monoclinic Ge$_4$SSe$_3$ (Pm)
functional: rev-vdW-DF2
d$_{min}$(Se–first shell): 2.585 Å
maximum distance from Se to its first-shell neighbors: 2.603 Å

PdSe2O5 (C2/c)
functional: rev-vdW-DF2
d$_{min}$(Se–first shell): 1.716 Å
maximum distance from Se to its first-shell neighbors: 1.824 Å

monoclinic Nb$_2$Mo$_2$Se$_5$S (Pm)
functional: DFT-PBE
d$_{min}$(Se–first shell): 2.450 Å
maximum distance from Se to its first-shell neighbors: 3.007 Å

Mo4SSe3Te4 (Pm)
functional: r2SCAN+rVV10
d$_{min}$(Se–first shell): 2.542 Å
maximum distance from Se to its first-shell neighbors: 2.564 Å

monoclinic SnGe$_5$Se$_6$ (Pm)
functional: DFT-PBEsol
d$_{min}$(Se–first shell): 2.634 Å
maximum distance from Se to its first-shell neighbors: 3.069 Å

monoclinic PbCd$_3$S$_2$Se$_2$ (Cm)
functional: DFT-PBEsol
d$_{min}$(Se–first shell): 2.615 Å
maximum distance from Se to its first-shell neighbors: 2.913 Å

monoclinic InGa$_7$Se$_4$S$_4$ (Cm)
functional: PBE+D3(BJ)
d$_{min}$(Se–first shell): 2.442 Å
maximum distance from Se to its first-shell neighbors: 2.608 Å

Mg4SeTe3 (Cm)
functional: DFT-PBE
d$_{min}$(Se–first shell): 2.628 Å
maximum distance from Se to its first-shell neighbors: 2.667 Å

W4S3Se5 (Cm)
functional: PBE+D3(BJ)
d$_{min}$(Se–first shell): 2.529 Å
maximum distance from Se to its first-shell neighbors: 2.537 Å

monoclinic Se$_3$Cl$_2$ (P2$_1$/c)
functional: r2SCAN+D3(BJ)
d$_{min}$(Se–first shell): 2.222 Å
maximum distance from Se to its first-shell neighbors: 2.516 Å

monoclinic Sn$_6$SSe$_2$Te$_3$ (C2/m)
functional: DFT-PBEsol
d$_{min}$(Se–first shell): 2.977 Å
maximum distance from Se to its first-shell neighbors: 2.982 Å

monoclinic Pb$_6$S$_5$Se (C2/m)
functional: DFT-PBEsol
d$_{min}$(Se–first shell): 2.964 Å
maximum distance from Se to its first-shell neighbors: 3.023 Å

monoclinic KFeSSe (Cc)
functional: DFT-PBE
remark: not the ground state
d$_{min}$(Se–first shell): 2.327 Å
maximum distance from Se to its first-shell neighbors: 2.340 Å

monoclinic CdZn$_3$S$_3$Se (Cm)
functional: DFT-PBE
d$_{min}$(Se–first shell): 2.482 Å
maximum distance from Se to its first-shell neighbors: 2.508 Å

MoSeTe (Pm)
functional: rev-vdW-DF2
d$_{min}$(Se–first shell): 2.538 Å
maximum distance from Se to its first-shell neighbors: 2.562 Å